DFT results

ZnO (P63mc) with B on 1.39% of the Zn sites (5.9×10²⁰ cm⁻³), periodic array of neutral dopants, at the undoped r2SCAN lattice, no spin-orbit coupling by r²SCAN (remark: not checked against measurements) -> doped-to-undoped band velocity ratio at the Fermi surface, corrected for supercell band folding 0.99, Bloch spectral weight of the unfolded band at the Fermi level EF 97 %, boron admixture in the band at the Fermi energy 0.3 %, pre-doping band weight on the replaced atom at EF 0.6 %
alpha-Al2O3, Zr incorporated on the Al sublattice (Zr_Al), charge state 0, 1 unpaired electron, isotropic average by r²SCAN + T-matrix and Boltzmann transport (remark: this method missed its lab check; leaves out scattering by the defect's spin or reorientation) -> κL at 300 K with 1 × 10¹⁷ defects/cm³ 39.5 W/m·K, 300 K lattice thermal conductivity at a defect density of 1E18 cm-3 39.2 W/m·K, lattice thermal conductivity κl (300 K, 1e19 defects/cm³) 37.0 W/m·K, lattice contribution to the thermal conductivity at 300 K with 1 × 10²⁰ defects per cm³ 27.2 W/m·K, kL (300 K, defect conc. 1e21 cm⁻³) 12.6 W/m·K
cleavage of the Si–N bond in the silicon nitride model cluster Si(NHSiH3)2(NH2)-NH2 by aqueous HF2⁻ in the presence of NH4⁺, 3 additional explicit water molecules, 1 M preassociated etchant, associative pathway by ωB97M-V/C-PCM//B3LYP-D4 (remark: this method missed its lab check; the change with temperature is unreliable; ωB97M-V's Si-N barriers are far below those from measured etch rates) -> log10 of the pseudo-first-order Eyring rate constant per bond in s⁻¹ at 80 °C and 1 mol/L preassociated etchant 5.1
C-type Sc2O3, N incorporated on the O sublattice next to N incorporated on the O sublattice (N_O–N_O), charge state +2, C2 symmetry by r²SCAN -> N–N bond length at the defect 1.268 Å, total spin moment m_spin 2 μB
WC (No. 187), vacancy-mediated migration of Cr, W-site species + V_W pair, chemical-potential range cut off by elemental precipitation or spontaneous vacancies, stability against other compounds not imposed by optB86b-vdW on r²SCAN geometries (remark: the same calculation in r2SCAN missed its lab check; diffusion in real samples may be far faster) -> activation energy of diffusion with equilibrium vacancies, W-rich 10.30 eV, activation energy of diffusion with equilibrium vacancies, C-rich 9.81 eV
C dangling bond (backed by three Si, a C adatom over a second-layer C) with added Cl near the interface of SiO2 on the polar faces of 4H-SiC, 0.4 Å into a-SiO2 from interface 1 (a-SiO2 on Si-face (0001) 4H-SiC) by HSE06 (remark: one site in one model) -> M_tot (spin) for charge state 0 0.00 μB, shortest bond distance from the Cl atom, to a neighbouring C, charge state 0 1.712 Å, atomic charge of Cl in the intrinsic atomic orbital basis, charge state 0 0.02 e
AlH3(N(CH3)3) on Al/Rh-terminated RhAl(110) with 3.0 CH2CHCH2 nm⁻² preadsorbed, 1.01 nm² of surface per periodic cell by optB88-vdW//rev-vdW-DF2 (remark: the same calculation in rev-vdW-DF2 missed its lab check on clean surfaces) -> adsorbate binding energy (negative = attractive) -2.23 eV
unsupported 6-cation-layer Hf0.5Zr0.5O2 (001) slab cleaved from the monoclinic P21/c phase, alternate Hf and Zr planes, 2×1 cell, no passivation, 2 La for Hf and 1 V_O per 53 Å² of cell area, dopants just beneath the outermost cation layer of the face with the lower vacuum level before doping by PBEsol on r²SCAN+rVV10 geometries (remark: not checked against measurements; the doped film is only metastable) -> La dissolution energy from hexagonal-phase La2O3, with monoclinic HfO2 as by-product 0.455 eV per La, doping-induced change in the work function difference between faces (initially higher vacuum-level face minus initially lower) 0.77 eV
surface step Si3H8* → SiH3SiH2* + SiH3* on Si-terminated C54-TiSi2(111) with a preadsorbed I coverage of 5.9 nm⁻², 1.36 nm² of surface per periodic cell by harmonic transition-state theory on rev-vdW-DF2 (remark: this method missed its lab check on clean surfaces' barriers; the layer rearranges into a higher form than its reference, and a lower one may exist; the surface itself rearranges; the layer has a lower arrangement that the search missed) -> log₁₀(k_−1/s⁻¹), reverse step, per site with θ = 1 for each reacting adsorbate, T = 300 °C -0.4
HfN (No. 225), interstitial Mg diffusion by optB86b-vdW on r²SCAN geometries (remark: not checked against measurements) -> migration energy for three-dimensional diffusion 1.77 eV, transition-state solution energy of Mg, highest saddle, vs. elemental bulk Mg 11.31 eV
monoclinic ZrO2 (No. 14), C incorporated on the O sublattice next to Hf incorporated on the Zr sublattice (C_O–Hf_Zr), charge +3, spin 1/2, on the O site with 3 Zr at a mean 2.09 Å, about C1 symmetry, nucleus: Hf with 6 O at 2.03 to 2.30 Å and 1 C at 2.46 Å, part of the defect, 2.46 Å from the atom with the most spin by DD-PBE0 on HSE06 geometries (remark: the isotropic part lacks core polarization) -> ¹⁷⁷Hf Fermi contact hyperfine interaction 63.0 MHz, axial part (A∥ − A_iso)/2 of the ¹⁷⁷Hf hyperfine tensor 6.66 MHz
Ru(Me-amd)2(CO)2 adsorbed on Ru/Si-terminated CsCl-type RuSi(110), Me-amd: N,N'-dimethylacetamidinate by detailed balance with unit sticking on rev-vdW-DF2 (remark: this method missed its lab check on binding energies) -> log10 of the rate constant for desorption in s⁻¹ at 400 °C 12.9
uncovered (0001) face of cobalt, C atom (bonded to N and 2 C) of intact adsorbed benzotriazole, 1.19 nm⁻² coverage by RPBE ΔSCF on r²SCAN+rVV10 geometries (remark: not checked against measurements) -> core-level C 1s binding-energy shift (relative to C bonded to N and 2 C in gaseous benzotriazole, 1.36, 1.39 and 1.41 Å from its heavy neighbours, after adding the adsorbate-free surface's work function) -1.08 eV
diffusion of subsurface O toward the Ni/Si-terminated NiSi(010) surface, b<a<c axes, the most weakly bound of 3 adsorbed O atoms per cell (5.2 atoms/nm²), the others staying on the surface, from the minimum-energy site in the 2.15–4.3 Å depth range to the minimum-energy site in the 0–2.15 Å depth range by BEEF-vdW on rescaled rev-vdW-DF2 geometries (remark: not checked against measurements; metastable, as a structure with a displaced host atom lies lower; a whole plane shifted sideways, so it may depend on the slab's size; the saddle leads to a state with a displaced host atom; not the effective barrier, as the route passes a lower minimum that would trap the atom) -> saddle-point energy relative to the initial site, ZPE not included 0.47 eV
InAl3P4 (No. 215), W interstitial defect (W_i), atomically ordered alloy, growth limit most favourable to defect formation, tungsten chemical potential of -0.09 eV measured from the element by r²SCAN with HSE06 band edges (remark: a lower state may be missing; the defect may not keep this charge in a larger cell; not checked against measurements) -> formation energy at the VBM for charge state -1 7.41 eV
reaction 2 Pt(s) + SiH(CH3)3(g) → Pt2Si(s) + 1/2 C(s) + 5/2 CH4(g) by rev-vdW-DF2 (remark: not checked against measurements) -> reaction energy (electronic) -2.43 eV, reaction Gibbs energy at 200 °C with all gaseous species at partial pressures of 1 bar -3.15 eV, reaction Gibbs energy at 300 °C with all gaseous species at partial pressures of 1 bar -3.29 eV, reaction Gibbs energy at 400 °C with all gaseous species at partial pressures of 1 bar -3.44 eV